DFT results

ordered Mo0.5W0.5Fe3Si2 (I4/mmm)
functional: r2SCAN
reflectivity at 589 nm: 57.18 %
refractive index at a wavelength of 193 nm: 2.455

NiFe2Mn (11-20) (P-6m2), film 4.9 angstroms in thickness
functional: PET-OMat-S (machine-learned potential)
surface energy: 2.53 J m-2